LaMgPd [Pnma] by r²SCAN -> abs(C_Q) for Mg 1.37 MHz, maximum magnesium nuclear quadrupole resonance (NQR) frequency 0.401 MHz, electric field gradient V_zz at Pd 10.0 ×10²¹ V/m², Pd quadrupolar asymmetry parameter η_Q 0.88, abs(C_Q) for Pd 160 MHz, maximum palladium nuclear quadrupole resonance (NQR) frequency 43.2 MHz
IrZn8 [I4/mmm] by r²SCAN -> imaginary part of the dielectric constant due to interband transitions at 0.5 eV 39, imaginary part of the dielectric constant due to interband transitions at 0.75 eV 47, imaginary part of the dielectric constant due to interband transitions at 1 eV 41, imaginary part of the dielectric constant due to interband transitions at 1.25 eV 37, imaginary part of the dielectric constant due to interband transitions at 1.5 eV 31, imaginary part of the dielectric constant due to interband transitions at 2 eV 18
CdCuO4Sn [Imma] by r²SCAN -> theoretical band gap 0.99 eV
UOs4P12 [Im-3] by r²SCAN -> ΔE_f -0.65 eV per atom